{"formula": "Bi6Ti3TeO18", "sg": "P1", "case": "Te on Ti's site, site 1a at 0.36 0.04 0.78, in the growth that favours it most", "xc": "r²SCAN with HSE06 band edges", "E_f(q = +2, EF = E_VBM) [eV]": -3.85}
{"formula": "AlVO4", "sg": "P-1", "case": "Cr on V's site, site 2i at 0.48 0.2 0.38, in the growth that favours it most", "xc": "r²SCAN with HSE06 band edges", "E_f(q = +1, EF = E_VBM) [eV]": -1.30, "E_f(q = 0, EF = E_VBM) [eV]": 1.23, "E_f(q = -1, EF = E_VBM) [eV]": 4.78}
{"formula": "PbZrO3 (lead zirconium oxide)", "sg": "Pbam", "case": "iron incorporated on the zirconium sublattice, at the allowed chemical potentials that minimize its formation energy", "xc": "r²SCAN with HSE06 band edges", "remark": "further charges may be stable", "E_f(q = +1, EF = E_VBM) [eV]": 0.31, "E_f(q = 0, EF = E_VBM) [eV]": 1.04}
{"formula": "SrCaNF", "sg": "R3m", "case": "cobalt incorporated on the calcium sublattice, at the allowed chemical potentials that minimize its formation energy", "xc": "r²SCAN with HSE06 band edges", "E_f(q = +1, EF = E_VBM) [eV]": 0.11}